As₄BeGe₂Zn (space group #82), (100)-oriented surface / r2SCAN / γ_surf: 1.1 J/m2
CuGaOS (space group #14) / r2SCAN / mass density: 4.49 g/cc / E_compound − E_competing phases: 90 meV atom⁻¹ / atomisation energy per atom: 4.20 eV/atom
In₂Te₅(I) (space group #9), Alᵢ / the study of a defect (r2SCAN+rVV10, against HSE06's band edges) / defect formation enthalpy at mid-gap E_F under the growth conditions most favourable to the defect: 1.85 eV / interstitial E_f at E_F = E_g/2 (elemental chemical potential): 0.56 eV
O₄VZn₂ (space group #91), (001)-oriented surface / r2SCAN / γ_surf: 1.0 J/m2
RhSnTh (space group #189) / r2SCAN / net spin moment: 0.0 μB/atom
ordered Sr₁.₅Ca₀.₅SiO₄ (space group #15) / a search for hops corrected in HSE06 (with a learned potential, which alone relaxed some or all structures) / HSE06-calculated migration energy E_m of Cu_i along the easiest route: 0.297 eV
Ba2Sb3 (space group P21/c), (10-1) surface / r2SCAN+rVV10 / ionization potential: 3.7 eV
MnSi15(CN2)8N16 (space group P1) / r2SCAN / V/N: 13 Å^3/atom